Relaxed structures from a DFT study of a free-standing 0.56 nm thick (100) film of PdSi (Pnma); 8 atomic layers, both faces Si-terminated and cut 0.97 Å above the next Pd layer

They can include metastable forms, forms that only their symmetry keeps from distorting, and reference structures, such as a clean host or a free molecule. Many lattices were held, and may come from another functional.

A film (4 Pd and 4 Si atoms), relaxed in PBEsol:
8
Lattice="3.4497 0 0 0 6.1375 0 0 0 19.8" pbc="T T F"
Si 2.587 0.417 7.698
Pd 0.862 1.891 8.476
Pd 2.587 4.303 8.545
Si 0.862 5.664 9.524
Si 2.587 2.595 10.276
Pd 0.862 1.235 11.255
Pd 2.587 4.96 11.324
Si 0.862 3.486 12.102

A film (4 Pd and 4 Si atoms), relaxed in r2SCAN:
8
Lattice="3.4497 0 0 0 6.1375 0 0 0 19.8" pbc="T T F"
Si 2.587 0.407 7.654
Pd 0.862 1.874 8.453
Pd 2.587 4.308 8.541
Si 0.862 5.686 9.497
Si 2.587 2.617 10.303
Pd 0.862 1.24 11.259
Pd 2.587 4.943 11.347
Si 0.862 3.476 12.146
